According to r2SCAN+rVV10, Na2SO4 (space group No. 70) has a net magnetic moment μ of 0.00 μ_B/atom.

According to r2SCAN, Th2N2Te (space group No. 137) has a net magnetic moment μ of 0.00 μ_B/atom.

At the r2SCAN+rVV10 level, GaCuTeS (space group No. 24) shows a net magnetic moment μ of 0.00 μ_B/atom.

At the r2SCAN level, Sr7NaGe8O24 (space group No. 221) shows a net magnetic moment μ of 0.00 μ_B/atom.

At the r2SCAN level, TaLiO2 (space group No. 166) shows a net magnetic moment μ of 0.00 μ_B/atom.

According to r2SCAN, BeGeAs2 (space group No. 92) has a net magnetic moment μ of 0.00 μ_B/atom.

According to HSE06, Ti4YSrBaKO12 (space group No. 25) has a net magnetic moment μ of 0.00 μ_B/atom.

According to r2SCANh, Nb11Ti2B11O48 (space group No. 5) has a net magnetic moment μ of 0.00 μ_B/atom.

According to r2SCAN, CsNi20N4 (space group Cmmm) (remark: the magnetic order is undecided) has a net magnetic moment μ of 0.28 μ_B/atom.

At the r2SCAN+rVV10 level, Mo6Ta9CsN18 (space group No. 189) shows a net magnetic moment μ of 0.00 μ_B/atom.

At the r2SCAN+rVV10 level, Na3SbO (space group Pnnm) shows a net magnetic moment μ of 0.00 μ_B/atom.

At the r2SCAN+rVV10 level, Ga4Pt3K (space group No. 123) shows a net magnetic moment μ of 0.00 μ_B/atom.

According to r2SCAN, MgGeN2 (space group No. 174) has a net magnetic moment μ of 0.00 μ_B/atom.

At the r2SCAN level, Co8Hf6Sc3 (space group No. 139) shows a net magnetic moment μ of 0.42 μ_B/atom.

According to r2SCAN, Zn2La2O5 (space group No. 62) has a net magnetic moment μ of 0.00 μ_B/atom.

According to r2SCAN+rVV10, Cu2Se3 (space group No. 5) has a net magnetic moment μ of 0.00 μ_B/atom.